Formula & System & Functional & Remark & Lower bound on log10 of the TiN(100):Si3N4 uptake-rate ratio at 150 °C & Upper limit of lg(R_TiN(100)/R_Si3N4) at T = 150 °C \\
\hline
clean TiN(100) vs. amorphous Si3N4 (4.3 NH2/nm², 4.3 NH/nm²) & initial uptake of (2,4-dimethylpentadienyl)(ethylcyclopentadienyl)ruthenium after the inhibitor pyridine (100 Pa; a layer with a one-molecule gap in each cell wherever it stays), P_prec = 10 Pa & transition-state theory on r2SCAN+rVV10 (no better than guessing on published processes) & this method missed its lab check on sticking probabilities; first steps on ideal surfaces, not a film's selectivity; one patch of a glass that a learned potential made; the limits are for a further step that takes 1 s or no time; the slab has a lower form; this approach missed its lab check on selectivity; uptake on Si3N4 may be too low; uptake on TiN(100) may be too low & -62.5 & -54.8 \\